DFT results

| Compound | Space group | System | Functional | Result |
|---|---|---|---|---|
| Cd$_5$HgS$_3$Se$_3$ | #8 | - | r2SCAN | mean electron mass 0.10 m_e |
| Ba$_5$Co$_5$O$_{14}$ | #164 | F on the O site (site 1 of 3), sublattice concentration 1/14 | PBEsol | net spin moment of the cell 10 μB; largest spin moment on one atom 2.582 μB |
| C$_6$NbTa$_4$V | #156 | Mn on the vanadium site, sublattice concentration 1/4 | PBEsol | substitution energy 1.90 eV |
| SrAg2SbAs | P4/nmm | (100) surface, 9.2 Å film | r2SCAN | mean distance to the nearest neighbour 2.838 Å; distance between the film's outermost nuclei 7.554 Å; shortest distance between two atoms 2.644 Å |
| CaCuY$_2$ | #123 | (110) surface plane, slab thickness = 12.4 Å | HSE06 | density of states within about 0.2 eV of the Fermi level 0.698 states/eV per atom |
| CaRh$_5$Y$_4$ | #123 | (110) surface plane, slab thickness = 4.8 Å | HSE06 | density of states within about 0.2 eV of the Fermi level 0.396 states/eV per atom |
| CoNi$_2$Zn | #166 | (10$\bar{1}$0) surface plane, slab thickness = 4.3 Å | r2SCAN | net moment 0.79 μB/atom |
| NbO$_4$V | #60 | (010) surface plane, slab thickness = 5.7 Å | WC | work function 4.32 eV |